Calculated properties

zinc-blende Ge₀.₅Si₀.₅, Br(Ge) center, ordered structure, +1 charge state; DFT-r2SCAN (remark: rough, as its electronic state depends on the k-points; rough, as an atom is too loosely held to be harmonic); spring constant for stretching between bromine and the closest silicon atom 0.5 eV/Å²; bond-stretching force constant between bromine and each of its 2nd to 4th closest silicon atoms -0.2 eV/Å²